DFT results

r2SCAN with HSE06 band edges run on largely disordered Sc gate electrode on a-HfO2, with 7 O/nm² at the interface (remark: a learned potential made the glass; doubtful) finished: p-type SBH = 4.659 eV
r2SCAN with HSE06 band edges run on largely disordered ScY on amorphous HfO2 (remark: a learned potential made the glass; doubtful) finished: p-type SBH = 4.564 eV
r2SCAN with HSE06 band edges run on AuTi gate electrode on a-SiO2 (remark: a learned potential made the glass; doubtful) finished: p-type SBH = 5.104 eV
r2SCAN with hybrid band edges run on amorphous Dy0.9Si0.1O1.55 on GaN (remark: a learned potential made the glass; 4f levels left out) finished: hole injection barrier = 1.086 eV